First-principles data

SiHCl3* → SiHCl2* + Cl* on Co/Si-terminated CoSi(100) with 8.5 Cl/nm² preadsorbed, 1.17 nm² cell
functional: harmonic transition-state theory on rev-vdW-DF2
remark: this method missed its lab check on clean surfaces' barriers; the surface itself rearranges; the layer rearranges into a higher form than its reference, and a lower one may exist; the saddle has no imaginary mode on a rigid slab
common logarithm of the rate constant of the back reaction in s⁻¹ per site, at 300 °C and unit coverages: 7.9

gaseous InCl3(CO), name: carbonyltrichloroindium
functional: binary-encounter-Bethe (BEB) theory on G0W0 levels//ωB97X-D3(BJ)
remark: not checked against measurements
total EI cross section (12 eV): 0.0873 Å²
total EI cross section (15 eV): 2.23 Å²
total EI cross section (20 eV): 5.92 Å²
total EI cross section (30 eV): 11.1 Å²
total EI cross section (50 eV): 15.5 Å²
total EI cross section (70 eV): 16.5 Å²

OH-terminated α-cristobalite SiO2(101) with 4.9 single Si-OH groups per nm², band of the Si-Cl stretch of Cl bonded to Si (one mode per cell) at the reacting site after the step O-H* + SiMe3Cl → O-SiMe2Cl* + CH4, 1.6 nm² cell
functional: r2SCAN+rVV10
remark: the product may have lower forms; less sure, as it couples to atoms that were held
relative weight of the specified vibration in the band: 79 %

first intermediate along the aqueous acid-hydrolysis pathway, with H3O⁺, for the Si-O bond of SiF3-OSi(OH)3 (SiO2 cluster), 2 further explicit waters, etchant at 1 mol/L, associative path; at this point: adduct
functional: ωB97M-V/SMD//B3LYP-D4
Si(central)–O(leaving) Wiberg index: 0.69
net atomic charge of the silicon centre from intrinsic atomic orbitals: 2.06 e
IAO partial charge of the leaving oxygen atom: -1.03 e

atomic I adsorbed on Ru(0001) precovered with 1.3 dmpd per nm², 1.59 nm² cell, dmpd: 2,4-dimethylpentadienyl
functional: RPBE//rev-vdW-DF2
remark: the same calculation in rev-vdW-DF2 missed its lab check on clean surfaces; the clean surface's cell may differ in width
change in adsorbate binding energy from the clean surface (positive = weakened, negative = strengthened): 0.07 eV

neutral Si–Ge bond hydrolysis in Si(GeH3)(OH)2–GeH3 (SiGe cluster model) in water, no further explicit waters, etchant at 1 mol/L, direct path with no adduct
functional: r2SCAN-D4/SMD//B3LYP-D4
remark: this method missed its lab check; ωB97M-V's barriers for Ge and SiGe are far above those from measured etch rates
free energy of activation ΔG_act (25 °C, max. rise from reactants or any prior minimum): 123.1 kJ mol⁻¹
log₁₀(k_TST/s⁻¹) per bond (pure H₂O, 25 °C): -8.8

otherwise H-passivated Si(001)-(2×1) surface, band of the umbrella of GeH3 bonded to Ge (mixed with the umbrella of GeH3 bonded to Si; one mode per cell) at the reacting site after the step Ge2H6(g) → GeH3* + GeH3* (at the two atoms of one dimer (bare Si and bare Ge)), 2.4 nm² cell
functional: r2SCAN+rVV10
remark: not checked against measurements; the product may have lower forms
out-of-plane IR intensity per cell: 7.2 km/mol

baddeleyite (ZrO2), Fe_i, charge +3, 3 unpaired electrons, no free-carrier scattering, 1e20 defects/cm³, 300 K, relaxation-time approximation
functional: PBEsol (partly with r2SCAN force constants) + T-matrix and Boltzmann transport
remark: the same calculation in r2SCAN missed its lab check on dopants that give free carriers; the defect's scattering is probably a little low; leaves out scattering by the defect's spin or reorientation; the host's anharmonic force constants fit less well than usual
frequency below which phonons carry 50% of the heat: 2.6 THz
MFP at the 50% point of the phonon thermal conductivity accumulation function: 24 nm

O vacancy defect near the interface of an amorphous Al2O3 film with a β-Ga2O3(-201) substrate, 1.1 Å into the amorphous Al2O3 from interface 1, at a site bonded to 3 Al
functional: HSE06
remark: one site in one model; a metastable level; not converged with the cell's size; a lower structure may be missing; this method missed its lab check; includes rebonding
vertical level above valence band of β-Ga2O3 (charge +1 to +2): 1.59 eV
E(q = +2, geometry of q = +1) − E(q = +2, relaxed geometry): 2.22 eV
ΔQ (+2/+1): 6.4 amu^½ Å

third intermediate in the aqueous oxidation of the Si-H bond of SiH(NH2)2-H (a cluster model of hydrogen-rich nitride or polysilazane) by HO2⁻, 3 further explicit waters, etchant at 1 mol/L, multistep oxidation; at this point: adduct
functional: B3LYP-D4/C-PCM
r(Si–H_leaving): 1.537 angstrom

amorphous In-Zn-O with In:Zn = 1:2, O atom (bonded to 4 Zn; 3.81 Å from the defect) at interstitial H (charge -1; as a hydroxyl; nearest metals Zn at 2.2 Å, In at 2.5 Å, Zn at 2.5 Å, Zn at 2.6 Å and Zn at 2.7 Å)
functional: r²SCAN
remark: not checked against measurements; a learned potential made the glass; it may ionize in a larger cell; metals trap two of the electrons, and in HSE06 such forms are almost never as stable as charge +1; includes a lasting rearrangement of the glass; without the cell's charged background, about 0.2 eV higher per unit of positive charge; with the core hole its sign may differ
O 1s BE shift (initial state only) vs. mean O BE of the defect-free film: 0.40 eV
O 1s binding energy shift without final-state effects, relative to the same atom in the absence of the defect: 0.22 eV

Zn4SeS3 (P-43m), O_Se, an ordered alloy, with the pure elements as reservoirs
functional: HSE06
remark: not checked against measurements
ΔHf (EF = E_VBM + Eg/2): -0.80 eV
stable charge state q at midgap EF: 0.00 e
charge-state 0 formation energy (EF at the VB maximum): -0.80 eV

GaN, Nb_Ga, charge 0, spin 1, about C3v symmetry, nucleus: N with 3 Ga at 1.93 Å and 1 Nb at 2.16 Å, 2.16 Å from the atom with the most spin
functional: PBEsol on HSE06 geometries
a_iso(¹⁴N): -2.50 MHz
¹⁴N anisotropic hyperfine constant b (A∥ = a + 2b): -0.59 MHz
quadrupolar coupling constant CQ for nitrogen-14: -0.97 MHz
net spin within the atom's Voronoi cell: 0.073 electrons

hydroxylated Y2O3 (bixbyite) (111), 3.1 bridging OH/nm^2, reaction O-H* + ZnEt2 → O-ZnEt* + C2H6 (first ligand exchange), 1.94 nm² cell
functional: r2SCAN+rVV10
Bader charge of reacting H (TS): 0.40 e
Bader charge of reacting Zn (TS): 0.96 e
Bader charge of reacting C (TS): -0.36 e

NH2 on C(111):H (diamond, one H per topmost C), coverage 1.14 per nm², intact
functional: r2SCAN+rVV10
remark: at best metastable, as a reacted form is lower in r2SCAN+rVV10
minimum nonbonded N(ads)···H(surf) distance: 2.08 angstrom
largest-magnitude change in N-H bond length on adsorption (signed): 0.001 angstrom

the reaction SiH2Cl2* → SiHCl2* + H* on Ni-terminated δ-Ni2Si(100) (axes b < a < c) precovered with 22.9 Ni per nm², 1.05 nm² cell
functional: RPBE//rev-vdW-DF2
remark: not checked against measurements; an adsorbed state may be short-lived; it may split as it lands
reaction energy for separately adsorbed reactants and products: -1.77 eV

a single Ta adatom at a close-packed step of Cu(100)
functional: r2SCAN+rVV10
remark: this method missed its lab check on metal adatoms; the adatom is metastable, as it's lower once it enters or rearranges the surface; functionals disagree on its spin
E_ads(step foot) relative to the gas-phase atom (negative = exothermic): -5.435 eV

the aqueous cleavage of the Ga-N bond of GaCl2(H2O)-NHGa(OH)2(H2O) (a cluster model of GaN) by HF2⁻, 3 further explicit waters, etchant at 1 mol/L, a path on which the metal first binds the new group
functional: ωB97M-V/SMD//B3LYP-D4
remark: this method missed its lab check; includes the metal's uptake of water; the metal may hold too few waters; forms with a further bridge, which can be much lower, were left out
electronic energy of the exit-channel complex relative to the separated-reactant asymptote: -115.7 kJ mol⁻¹

slab model of the antipolar orthorhombic Pbca ZrO2 (001) surface (free-standing, 6 cation layers), indexed on a 10.1 × 5.3 × 5.1 Å cell, bare, doped with 1 Ge for Zr per 53 Å² cell, dopants in the second cation layer
functional: r2SCAN+rVV10
remark: not checked against measurements
energy to incorporate germanium from rutile-structured GeO2 while expelling monoclinic ZrO2: 0.450 eV per Ge
change in E_vac(dopant side) − E_vac(far side) due to doping: 0.96 eV

OH-terminated a-Al2O3, reconstructed, then dosed with HF at 7.2 nm⁻², recoil ejection of AlF2 from the surface, kick along the outward normal to the group AlF2 as a whole, which has 1 Al-O and 2 Al-F bonds to the surface and whose Al lies 1.99 Å below the highest atom, 1.11 nm² cell at 0 K
functional: r2SCAN+rVV10 on r2SCAN geometries
remark: not checked against measurements; a learned potential made the glass
frozen-geometry removal energy E_rem of neutral AlF2: 9.83 eV

interstitial C near the nitrided SiO2/4H-SiC(11-20) interface, 2.3 Å into the 4H-SiC from interface 2, bonded to 1 C + 1 N + 1 Si at charge +2, bonded to 4 Si at charge -1
functional: HSE06
remark: one site in one model; the defect moves or rebonds away from this site; this method missed its lab check
E(+1/0) − EV in terms of the 4H-SiC valence band edge: 1.09 eV
E_CBM − ε(+1/0) in 4H-SiC: 2.04 eV
(+1/0) charge transition level above the VBM of amorphous SiO2: 3.69 eV
Ec − E(+1/0), amorphous SiO2: 3.78 eV

the reaction N2H4* → 2 NH2* on Rh(111) precovered with 1.9 (MeCp) per nm², 1.57 nm² cell
functional: optB88-vdW//rev-vdW-DF2
remark: the same calculation in rev-vdW-DF2 missed its lab check on clean surfaces' barriers
activation barrier relative to the adsorbed reactant: 0.37 eV
Ea of the reverse step, with the products adsorbed apart as the reference: 1.74 eV

wet-chemical oxidation of the Si-H bond in a SiH(SiH3)2-H cluster representing silicon by aqueous HO2⁻, 4 further explicit waters, etchant at 1 mol/L, multistep oxidation
functional: r2SCAN-D4/SMD//B3LYP-D4
remark: this method missed its lab check
free energy of activation ΔG_act (25 °C, max. rise from reactants or any prior minimum): 42.3 kJ mol⁻¹
base-10 logarithm of the per-bond Eyring rate in s⁻¹ at 25 °C and an etchant concentration of 1 mol L⁻¹: 5.4

amorphous In-Ga-Zn-O (In:Ga:Zn = 4:1:1), O atom (bonded to 3 In and 1 Zn; 2.71 Å from the defect) at an O vacancy with one H 2.9 Å away (charge -1; as H on metal; the missing O was bonded to 3 In and 1 Zn; the metals nearest to the vacant site are In at 1.9 Å, In at 2.1 Å, Zn at 2.2 Å, In at 2.2 Å and In at 3.6 Å)
functional: HSE06 on r2SCAN geometries
remark: such values missed their lab check; a learned potential made the glass; it may ionize in a larger cell; metals trap two of the electrons, and in HSE06 such forms are almost never as stable as charge +1
C_Q (e²qQ/h) of ¹⁷O: 4.31 MHz

m-WO3(001), clean surface, etch step SF4(g) → F (on 1 W) + SF3 (on 1 O) (SF4 breaking its S-F bond), 1.08 nm² cell
functional: transition-state theory on RPBE//r2SCAN+rVV10
remark: not checked against measurements; a higher saddle may lie on the way
log10 of the reaction rate per free site (s⁻¹) from the gas at 1 Torr and 25 °C: -26.3
log10 of the reaction rate per free site (s⁻¹) from the gas at 1 Torr and 250 °C: -15.0
log10 of the reaction rate per free site (s⁻¹) from the gas at 1 Torr and 600 °C: -8.7

gaseous Nb(tBu)F4, name: (tert-butyl)tetrafluoroniobium
functional: ωB97X-D3(BJ)
charge on the Nb atom from Hirshfeld population analysis (HPA): 1.01 e
Hirshfeld (stockholder) charge of the tertiary butyl group: -0.01 e
min. signed Hirshfeld charge on one F atom: -0.26 e
most positive F net atomic charge by Hirshfeld partitioning: -0.24 e

bare Al(111) surface, reaction C5H5* + H* → CpH (ligand's removal by adsorbed hydrogen; following CpH → C5H5* + H*), 1.10 nm² cell
functional: r2SCAN+rVV10
remark: not checked against measurements
forward activation energy: 0.72 eV
Ea,rev (from adsorbed products): 1.03 eV
max(Ej − Ei) over all states i and later states j of the reaction path, including the desorbed state: 0.72 eV

H2S/zb-ZnS(110) (one molecule per top-layer Zn, 1/3 dissociated into SH and H), band of the S-H stretch of weakly hydrogen-bonded SH2 bonded to Zn (the 3rd highest in wavenumber of 4 such; one mode per cell), 1.2 nm² cell
functional: rev-vdW-DF2
ω_harm: 2223 cm-1

Be on Ni's site in amorphous Ni50Ta50, mean over sites
functional: r²SCAN
remark: this method missed its lab check; a learned potential made the glass; only 2 sites gave a value; sites were chosen for an easy hop of the host's atom
vacancy-hop activation energy relative to Ni self-diffusion (migration barrier difference minus binding energy): 0.31 eV

a 4-atom Sb cluster on monolayer MoTe2, lowest heaped or upright form
functional: r2SCAN+rVV10
shortest Sb-Sb distance in the cluster: 2.82 angstrom
d_min to surface Te: 4.00 angstrom
Σq_Bader over the cluster atoms: 0.04 e
ms of the cluster (Hirshfeld, net): 0.0 Bohr magnetons
cluster–support adhesion energy, E_adh (gas-phase cluster fixed in the adsorbed geometry as reference, positive for binding): 0.59 eV

H-free amorphous silicon oxycarbide with 9 at.% C (Si42C10O64 model), reaction Si-O + CH3OH → Si-OCH3 + H-O of one molecule with one Si-O bond, at the bond with the lowest transition state found
functional: r2SCAN on r2SCAN+rVV10 geometries
remark: barely checked against measurements; the glass is a bond-switching model; probably about 0.2 eV too low, to judge by coupled cluster on molecules; includes the molecule's move from another atom, where it may react more easily
ΔE‡ relative to the molecule's lowest minimum beside the bond: 0.62 eV

zircon-type ZrSiO4, La_Zr–N_O pair, charge +1, spin 1/2, about C1 symmetry, nucleus: Zr with 8 O at 2.08 to 2.33 Å, 4.25 Å from the atom with the most spin
functional: HSE06
remark: a lower, rearranged state exists
⁹¹Zr nuclear quadrupole coupling constant (NQCC): -30.8 MHz
EFG asymmetry parameter η: 0.07
net spin within the atom's Voronoi cell: 0.005 electrons
s-orbital spin population in the atom's PAW sphere: 0.002 electrons
p-orbital spin population in the atom's PAW sphere: 0.001 electrons
d-orbital spin population in the atom's PAW sphere: 0.003 electrons